{"compound": "ReCo2Si", "space_group": "Fm-3m", "method": "WC", "net magnetic moment [μB/atom]": 0.68}